DFT results

r2SCAN gives decohesion at a (111) layer of interstitial helium atoms in rhodium (space group Fm-3m, #225) (Γ_He = 4.0 nm⁻² (1 per 4 primitive 2D cells), cell charge q = 0, cleaved between atomic planes spaced by 2.19 Å) (remark: not checked against measurements; r2SCAN probably overstates the clean faces' magnetism) a relaxed ΔW_sep per He atom (bulk-to-surface E_seg, negative if embrittling) of -5.10 eV, a change in relaxed work of separation ΔW_sep/W_sep,0 relative to the pure crystal of -71.9 % and a relaxed work of separation W_sep (both surfaces combined) of 1.276 J m⁻².